Computed values

Formula; Space group; Theory; Density of states within about 0.2 eV of the Fermi level [states/eV per atom]
Sn₅Si₃; P3m1; LAK; 0.091